{"compound": "Zr-substituted perovskite SrTiO₃ (1 Zr on Ti sites per 4 formula units)", "system": "biaxially strained (110) film, ε = 0%, space group P1", "method": "DD-PBE0 on r2SCAN+rVV10 geometries", "remark": "not checked against measurements; for one orientation of the dopants", "theoretical band gap [eV]": 3.94}